Calculated properties

[r2SCAN+rVV10] Rb5Zr4F21 (P21): formation enthalpy = -3.8 eV/atom
[r2SCAN meta-GGA] hexagonal KCr2OsO6 (P6_322): magnetisation μ_0M computed with the r²SCAN functional = 0.00 T
[r2SCAN meta-GGA] tetragonal SrO2 (I4/m), (110) surface: E_surf = 0.3 J/m²
[r2SCAN+rVV10] KTlBr4 (I41/a), (101) surface: E_surf = 0.2 J/m²
[r2SCAN+rVV10] MnN (P63/mmc): G-modulus = 119 GPa, modulus of elasticity = 297 GPa
[r2SCAN+rVV10] triclinic CuInAlTe4 (P-1): formation enthalpy = -0.4 eV/atom
[r2SCAN+U+rVV10] hexagonal FeInO3 (P6_3/mmc), (10-10) surface: valence band maximum below the vacuum level = 5.8 eV
[r2SCAN meta-GGA] AgAlTi2O6 (Pm): volume per atom = 11 Å³ per atom
[r2SCAN meta-GGA] monoclinic CuGa3O6 (P2/c): formation enthalpy = -1.7 eV/atom
[r2SCAN+rVV10] triclinic GeV2Se5 (P-1): formation enthalpy = -0.7 eV/atom
[r2SCAN+U] triclinic LuCoB2O6 (P-1): total magnetic moment per atom = 0.0 μ_B/atom
[r2SCAN meta-GGA] orthorhombic CaFeIn3O4 (Pmmn) (remark: the magnetic order is undecided): largest local moment = 2.86 μB, saturation magnetisation μ_0M_s = 0.23 T, magnitude of the spin polarization at the Fermi level = 11 %, min(E_non-FM) − E_FM = 0.0 meV per magnetic atom
[r2SCAN+rVV10] rhombohedral Cs3BaSrAu4Bi (R3m): total magnetic moment per atom = 0.0 μ_B/atom
[r2SCAN meta-GGA] rhombohedral Ga2V4S7 (R3m): volume per atom = 18 Å³ per atom
[r2SCAN meta-GGA] spinel Mg2GeO4, (210) surface: E_surf = 1.9 J/m²
[r2SCAN meta-GGA] tetragonal Nb2VO3 (P4/mmm): volume per atom = 12 Å³ per atom
[r2SCAN+rVV10] rhombohedral AlSi2Bi (R3m): crystal density = 4.66 g/cc, energy relative to the most stable decomposition products = 226 meV atom⁻¹, cohesive energy per atom = 3.75 eV/atom, density of states at the Fermi level = 0.05 per eV per atom
[r2SCAN+DMFT at 600 K with U = 4.9 eV and a fixed double counting] NiPd5Se (P4/mmm), u: 4.9, double counting: fixed, bands: r2scan, kelvin: 600: proportion of states on the magnetic ions at the poorer edge of the DMFT band gap, defined as 0 if the gap is absent or set by a broad band = 0.00 %
[r2SCAN meta-GGA] SrLaMo (P4/nmm): calculated electronic band gap = 0.0 eV
[r2SCAN+rVV10] monoclinic TbInZrS5 (C2/m): formation enthalpy = -1.7 eV/atom
[r2SCAN+rVV10] hexagonal Cr2Te3 (P6_3/mmc): formation enthalpy = -0.4 eV/atom
[r2SCAN meta-GGA] RhTi4N3 (I4mm): G-modulus = 128.6 GPa, modulus of elasticity = 329 GPa
[r2SCAN meta-GGA] orthorhombic Li5AsO (Pnma): total magnetic moment per atom = 0.0 μ_B/atom
[HSEsol] tetragonal Ge (P4_32_12): calculated electronic band gap = 1.0 eV
[r2SCAN meta-GGA] Ba2Ru3O8 (C2/m): compression modulus = 118 GPa
[r2SCAN+rVV10] monoclinic Y2TiSnO6 (P2_1/m): calculated minimum direct band gap = 0.91 eV
[r2SCAN meta-GGA] rhombohedral ZrTi2Nb2N5 (R-3m): total magnetic moment per atom = 0.0 μ_B/atom
[r2SCAN meta-GGA] monoclinic Ca2Mn2C3 (C2/m), (20-1) surface: work function = 2.2 eV
[r2SCAN+rVV10] monoclinic BiPtO4 (P2): volume per atom = 12 Å³ per atom
[r2SCAN+rVV10] InAlO3 (R3c): volume per atom = 10 Å³ per atom
[r2SCAN meta-GGA] tetragonal NiPd11Tl4H3 (P4mm): volume per atom = 14 Å³ per atom
[r2SCAN meta-GGA] Zr4Fe4Ge7 (I4/mmm), (100) surface: E_surf = 1.6 J/m²